Calculated properties

Q: What does HSE06 ΔSCF give for an O atom (bonded to 1 Si at 1.60 Å and 2 Hf at 2.24 to 2.27 Å; 3.6 Å from the defect's centre; at the interface) at interstitial H (charge +1; 3.3 Å into the amorphous SiO2 from the interface) in a stack of m-HfO<sub>2</sub>(001) on a-SiO<sub>2</sub> (remark: atoms' shifts narrowly missed their lab check; one small model of the interface)?
A: The ΔE<sub>B</sub>(O 1s) relative to the same atom in the defect-free system is 0.84 eV.

Q: What does r2SCAN ΔSCF give for an O atom (neighbours Ga at 1.84 Å (which has 4 O), In at 2.15 Å (5 O), In at 2.16 Å (6 O); 3.11 Å from the defect) at an O vacancy with one H 2.1 Å away (charge -1; as H on metal; the missing O was bonded to 2 In and 1 Ga; the metals nearest to the vacant site are Ga at 1.5 Å, In at 1.7 Å, In at 2.3 Å, Ga at 3.8 Å and In at 3.9 Å) in amorphous In-Ga-Zn-O (In:Ga:Zn = 2:1:1) (remark: not checked against measurements; a learned potential made the glass; metals trap two of the electrons, and in HSE06 such forms are almost never as stable as charge +1; without the cell's charged background, about 0.2 eV higher per unit of positive charge)?
A: The ΔBE(O 1s) relative to the O mean in the defect-free film is -0.23 eV.

Task: estimate the r2SCAN ΔSCF on HSE06 geometries result for an O atom (bonded to 2 Hf at 1.95 to 2.06 Å with an angle of 107°; 2.0 Å from the defect's centre; 3.1 Å into the amorphous HfO2 from the SiO2/HfO2 interface nearest the channel's upper face) at an O vacancy (charge +2; 4.5 Å into the amorphous HfO2 from the SiO2/HfO2 interface nearest the channel's upper face) in a stack of (001) silicon with HfO<sub>2</sub> over an interlayer of SiO<sub>2</sub> (remark: atoms' shifts narrowly missed their lab check; one small model of the interface; includes a wider rearrangement of the stack; a final state kept from drawing electrons into an empty level; without the defect, a final state kept from drawing electrons into an empty level).
Answer: ΔE<sub>B</sub>(O 1s) relative to the same atom in the defect-free system -0.68 eV

Task: estimate the PBEsol ΔSCF on HSE06 geometries result for an O atom (bonded to 2 Si at 1.61 to 1.62 Å with an angle of 165°; 2.4 Å from the defect's centre; 3.0 Å into the amorphous SiO2 from the interface) at an O vacancy (charge 0; 0.9 Å into the amorphous SiO2 from the interface) in a stack of SiO<sub>2</sub>-covered Si(110) (remark: atoms' shifts narrowly missed their lab check; one small model of the interface).
Answer: O 1s core-level shift with respect to the mean binding energy in the interior of a-SiO<sub>2</sub> without the defect -0.32 eV, O 1s ΔBE (initial-state part, ref. mean BE inside a-SiO<sub>2</sub> without the defect) 0.16 eV and core-hole relaxation contribution to the O 1s chemical shift vs. the defect-free a-SiO<sub>2</sub> interior average -0.48 eV

Task: estimate the PBEsol ΔSCF on r2SCAN geometries result for the (Ga<sub>Al</sub>–La<sub>Al</sub>) defect complex in sapphire (aluminum oxide) (charge 0, atom: O with 2 Al at 1.84 to 1.94 Å, 1 Ga at 1.88 Å and 1 La at 2.46 Å, 1.9 Å from the defect) (remark: such values missed their lab check).
Answer: O 1s BE shift vs. pristine crystal -0.51 eV

Task: estimate the LAK ΔSCF on r2SCAN geometries result for an O atom (neighbours Ga at 1.89 Å (which has 4 O), Ga at 1.93 Å (5 O), In at 2.23 Å (6 O), In at 2.51 Å (5 O); 3.37 Å from the defect) at an O vacancy holding one H (charge +1; as H on metal; the missing O was bonded to 1 In, 1 Ga and 2 Zn; nearest metals Zn at 1.9 Å, Zn at 2.0 Å, Ga at 2.1 Å, In at 2.4 Å and In at 3.3 Å) in amorphous In-Ga-Zn-O (In:Ga:Zn = 2:3:1) (remark: not checked against measurements; a learned potential made the glass; without the cell's charged background, about 0.2 eV higher per unit of positive charge).
Answer: ΔBE(O 1s) relative to the O mean in the defect-free film 0.46 eV

Task: estimate the r2SCAN ΔSCF result for an O atom (neighbours Zn at 1.91 Å (which has 4 O), Zn at 1.92 Å (4 O), In at 2.09 Å (5 O), Zn at 2.11 Å (5 O); 3.36 Å from the defect) at an O vacancy holding one H (charge -1; as H on metal; the missing O was bonded to 3 In; nearest metals In at 1.9 Å, In at 2.0 Å, In at 2.7 Å, Zn at 3.0 Å and Zn at 3.1 Å) in amorphous In-Zn oxide (In:Zn = 2:1) (remark: not checked against measurements; a learned potential made the glass; it may ionize in a larger cell; metals trap two of the electrons, and in HSE06 such forms are almost never as stable as charge +1; without the cell's charged background, about 0.2 eV higher per unit of positive charge).
Answer: ΔBE(O 1s) relative to the O mean in the defect-free film -0.07 eV

Task: estimate the PBEsol ΔSCF on HSE06 geometries result for an O atom (bonded to 3 Al at 1.76 to 1.84 Å; 2.2 Å from the defect's centre; 2.8 Å into the amorphous Al2O3 from the interface) at an O vacancy (charge +2; 4.4 Å into the amorphous Al2O3 from the interface) in a stack of β-Ga<sub>2</sub>O<sub>3</sub>(-201) capped with amorphous Al<sub>2</sub>O<sub>3</sub> (remark: atoms' shifts narrowly missed their lab check; one small model of the interface; the glass has partly ordered).
Answer: ΔE<sub>B</sub>(O 1s) relative to the same atom in the defect-free system 2.15 eV, O 1s chemical shift due to initial-state effects, relative to the same atom in the defect-free system 2.16 eV and final-state term of ΔE<sub>B</sub>(O 1s) relative to the same atom in the defect-free model -0.01 eV

Q: What does HSE06 ΔSCF on HSE06+D3(BJ) geometries give for an O atom (bonded to 1 Hf at 1.78 Å; 0.0 Å from the defect's centre; 1.0 Å into the amorphous HfO2 from the interface) at an O dangling bond (backed by one Hf) (charge -1; 1.0 Å into the amorphous HfO2 from the interface) in a stack of a-HfO<sub>2</sub> on monolayer WSe<sub>2</sub> (remark: atoms' shifts narrowly missed their lab check; one small model of the interface)?
A: The ΔE<sub>B</sub>(O 1s) relative to the same atom in the defect-free system is -2.67 eV.

Q: What does r2SCAN ΔSCF on HSE06 geometries give for an O atom (bonded to 2 Ga at 1.84 to 1.93 Å and 1 In at 2.16 Å; 1.5 Å from the defect's centre; 6.6 Å into the amorphous InGa3Zn2O8 from the interface) at an O vacancy (charge +2; 6.5 Å into the amorphous InGa3Zn2O8 from the interface) in a stack of amorphous InGa<sub>3</sub>Zn<sub>2</sub>O<sub>8</sub> with an amorphous Al<sub>2</sub>O<sub>3</sub> overlayer (remark: atoms' shifts narrowly missed their lab check; one small model of the interface; includes a wider rearrangement of the stack; atoms move off their sites)?
A: The ΔE<sub>B</sub>(O 1s) relative to the same atom in the defect-free system is 0.51 eV.

Task: estimate the HSE06 ΔSCF result for an O atom (bonded to 2 Hf at 2.02 to 2.06 Å and 1 In at 2.04 Å; 3.1 Å from the defect's centre; 1.2 Å into the amorphous HfO2 from the interface) at interstitial H (charge +1; 1.0 Å into the amorphous In2O3 from the interface) in a stack of amorphous In<sub>2</sub>O<sub>3</sub> with an amorphous HfO<sub>2</sub> overlayer (remark: atoms' shifts narrowly missed their lab check; one small model of the interface; includes this model's interface dipole).
Answer: O 1s core-level shift with respect to the mean binding energy in the interior of a-In<sub>2</sub>O<sub>3</sub> without the defect 0.41 eV

Q: What does HSE06 ΔSCF give for an O atom (bonded to 1 H at 0.98 Å, 1 Si at 1.67 Å and 1 Zn at 2.13 Å; bonded to the added H; 0.1 Å into the amorphous InGaZnO4 from the interface) at an O vacancy with added H (charge +3; 0.6 Å into the amorphous InGaZnO4 from the interface) in a stack of amorphous SiO2 on amorphous InGaZnO4 (model 2) (remark: atoms' shifts narrowly missed their lab check; one small model of the interface; includes a wider rearrangement of the stack; atoms move off their sites; the passivant doesn't stay bonded at the defect)?
A: The O 1s core-level shift with respect to the mean binding energy in the interior of a-InGaZnO<sub>4</sub> without the defect is 3.65 eV.